Calculated properties

[HSE06-D3(BJ)//r²SCAN+rVV10 with a ωB97M-V cluster correction] α-cristobalite SiO₂(101) with a single-silanol surface concentration of 4.9 × 10¹⁴ cm⁻², reaction Ta-O-H* + SiH(NMe2)3 → Ta-O-SiH(NMe2)2* + HNMe2 (next cycle's ligand exchange; following O-H* + TaCl5 → O-TaCl4* + HCl and then O-TaCl4* + H2O → O-TaCl3(OH)* + HCl and then O-TaCl3(OH)* + H2O → O-TaCl2(OH)2* + HCl and then O-TaCl2(OH)2* + H2O → O-TaCl(OH)3* + HCl and then O-TaCl(OH)3* + H2O → O-Ta(OH)4* + HCl; the grafted Ta is bonded to one O and one OH of the surface), 1.63 nm² supercell (remark: r2SCAN+rVV10 missed its lab check on barriers; a barrierless path may exist; a higher saddle may lie on the way; the saddle covers only a later part of the step): activation energy Ea measured from the adsorbed state = 0.36 eV, transition-state energy relative to the separated reactants = -0.94 eV, overall Ea (max. rise from any state to a later state, incl. desorption) = 0.43 eV
[HSE06 on r²SCAN geometries] a-InZnO (In:Zn = 1:2), Zn atom (bonded to 5 O; 3.71 Å from the defect) at interstitial H (charge -1; as a hydroxyl; nearest metals Zn at 2.3 Å, In at 2.4 Å, Zn at 2.5 Å, Zn at 2.6 Å and In at 3.1 Å) (remark: such values missed their lab check; a learned potential made the glass; it may ionize in a larger cell; metals trap two of the electrons, and in HSE06 such forms are almost never as stable as charge +1; includes a lasting rearrangement of the glass; the sign means little, as η is near 1): electric quadrupole interaction constant C_Q(⁶⁷Zn) = -23.7 MHz